Calculated properties

Q: What does r2SCAN+U+rVV10 give for monoclinic Mn2Ti2F15 (P21, monoclinic) (remark: the magnetic order is undecided)?
A: The magnetic moment per atom is 0.37 μ_B/atom.

Q: What does r2SCAN+rVV10 give for orthorhombic NiO2 (Pnnm, orthorhombic)?
A: The magnetic moment per atom is 0.00 μ_B/atom.

Task: estimate the DFT-r2SCAN result for stillwellite-type LaGeBO5 (P31, trigonal).
Answer: magnetic moment per atom 0.00 μ_B/atom

Q: What does DFT-r2SCAN give for cubic Sc2O3?
A: The magnetic moment per atom is 0.00 μ_B/atom.

Q: What does DFT-r2SCAN give for trigonal Be4AlSi2C4N (P3m1, trigonal)?
A: The magnetic moment per atom is 0.00 μ_B/atom.

Task: estimate the r2SCAN+rVV10 result for tetragonal Rb2TeO2F4 (I4/mmm, tetragonal).
Answer: magnetic moment per atom 0.00 μ_B/atom

Task: estimate the r2SCAN+rVV10 result for TlCrReO8 (P-3).
Answer: magnetic moment per atom 0.00 μ_B/atom

Q: What does r2SCAN+rVV10 give for cubic Rb7Hg4TlTe4 (P-43m, cubic)?
A: The magnetic moment per atom is 0.00 μ_B/atom.

Q: What does DFT-r2SCAN give for monoclinic HfNbO4 (P21/c, monoclinic) (remark: the magnetic order is undecided)?
A: The magnetic moment per atom is 0.00 μ_B/atom.

Task: estimate the DFT-r2SCAN result for hexagonal Ge2Ta4N3 (P-6m2, hexagonal).
Answer: magnetic moment per atom 0.00 μ_B/atom

Q: What does DFT-r2SCAN give for rhombohedral Pt3Au (R-3m, rhombohedral) (remark: the magnetic order is undecided)?
A: The magnetic moment per atom is 0.07 μ_B/atom.

Q: What does DFT-r2SCAN give for cubic Sc2RuSn (Fm-3m, cubic)?
A: The magnetic moment per atom is 0.00 μ_B/atom.